- BN in P63/mmc, hexagonal, Fe_i diffusion, hexagonal, q = 0, unpaired electrons: 2: HSE migration barrier within the (0 0 1) plane 0.77 eV
- beta-Y2Si2O7(1 1 1), O termination above YO, from the bulk band edges: r²SCAN electron affinity χ 1.15 eV
- CaGeO3 in I41/a, tetragonal, O monovacancy (V_O), Wyckoff position 16f (0.07, 0.33, 0.03), at the chemical potential limit most favorable to the defect: r²SCAN with HSE06 band edges (remark: further charges may be stable) E_form at the VBM (q = +2) -3.98 eV, E_form at the VBM (q = +1) -1.10 eV, E_form at the VBM (q = 0) 1.52 eV
- ZrS3 in P21/m, monoclinic, S-site Cl (Cl_S), 2e position (0.74, 0.25, 0.45), grown under conditions most conducive to this defect: r²SCAN+rVV10 with HSE06 band edges ΔHf (EF = E_VBM + Eg/2) 0.46 eV